When monoclinic CaCN2 (C2/m, #12) is calculated with GGA-PBEsol, the Hill-averaged shear modulus G_H is 19.26 GPa, the VRH Young's modulus is 53.20 GPa, the Hill-averaged Poisson ratio is 0.381, the longitudinal wave velocity of the polycrystalline aggregate is 6.569 km s⁻¹, the polycrystalline transverse sound velocity is 2.878 km s⁻¹ and the elastic-constant Debye temperature T_D is 398.6 K.
We ran PET-OMAD-S (machine-learned potential) on cubic Cs3LiF4 (Pm-3m, #221) and found that its Hill-averaged shear modulus G_H is 12.69 GPa, its VRH Young's modulus is 32.71 GPa, its maximum zone-centre vibrational frequency of the computational cell is 200.2 cm⁻¹, its Hill-averaged Poisson ratio is 0.289, its longitudinal wave velocity of the polycrystalline aggregate is 3.192 km s⁻¹ and its polycrystalline transverse sound velocity is 1.739 km s⁻¹.
We ran GGA-PBEsol on rhombohedral GaBAsSb (R3m, #160) ((0001)-plane biaxial strain: +1.6%) and found that its Hill-averaged shear modulus G_H is 56.08 GPa, its VRH Young's modulus is 134.2 GPa, its C11 is 151.8 GPa, its C12 is 32.47 GPa and its C13 is 28.98 GPa.
When cubic K4H3Br (Pm-3m, #221) is calculated with PET-OMAD-S (machine-learned potential), the Hill-averaged shear modulus G_H is 9.41 GPa, the VRH Young's modulus is 23.52 GPa, the maximum zone-centre vibrational frequency of the computational cell is 515.7 cm⁻¹, the ΔH_mix relative to KBr (Fm-3m) and KH (Fm-3m) is 57.39 meV per atom, the Hill-averaged Poisson ratio is 0.249 and the longitudinal wave velocity of the polycrystalline aggregate is 3.992 km s⁻¹.
When rock-salt CsCl (Fm-3m, #225) is calculated with DFT-LDA, the Hill-averaged shear modulus G_H is 7.49 GPa, the VRH Young's modulus is 19.93 GPa, the C11 is 47.02 GPa, the C12 is 5.83 GPa and the C44 is 3.19 GPa. In the lab, CsCl (Pm-3m) shows a shear modulus of 10 GPa and a Young's modulus of 25 GPa.
When Y3PbS4 (Pm-3m) is calculated with PET-OMAD-S (machine-learned potential), the Hill-averaged shear modulus G_H is 29.20 GPa, the VRH Young's modulus is 78.61 GPa, the maximum zone-centre vibrational frequency of the computational cell is 259.4 cm⁻¹, the ΔH_mix relative to YS (Fm-3m) and PbS (Fm-3m) is 104.0 meV per atom, the Hill-averaged Poisson ratio is 0.346 and the longitudinal wave velocity of the polycrystalline aggregate is 4.640 km s⁻¹.
We ran MACE-MPA-0 (machine-learned potential) on trigonal TiTaN2 (P-3m1, #164) and found that its Hill-averaged shear modulus G_H is 147.1 GPa, its VRH Young's modulus is 382.1 GPa, its C11 is 565.0 GPa, its C12 is 203.6 GPa, its C13 is 186.3 GPa and its C33 is 567.3 GPa.
When beta-Li3Sb (uniaxial [110] strain of -0.8%) is calculated with GGA-PBEsol, the Hill-averaged shear modulus G_H is 28.02 GPa, the VRH Young's modulus is 66.06 GPa, the ΔE vs. the undeformed cell is 0.195 meV per atom, the σ_uniaxial (tensile > 0) is -0.463 GPa and the Hill-averaged Poisson ratio is 0.179.